Computed values

Within optPBE-vdW, NbFeNiSi₂ [I-4m2] is found to have an elastic stiffness coefficient c33 of 325.4 GPa, an elastic stiffness coefficient c44 of 79.62 GPa, a ν_VRH of 0.296, a longitudinal wave speed cL in a polycrystal of 6.857 km s⁻¹, a transverse sound velocity vt of the polycrystalline aggregate of 3.690 km s⁻¹ and a Debye temperature from elastic constants of 519.5 K.
Ru₂Pt₃Ag [P4/mmm] was studied in HSE06, where its wavenumber of the lowest-lying optical phonon at the Brillouin zone centre (negative if imaginary) equals 60.67 cm^-1.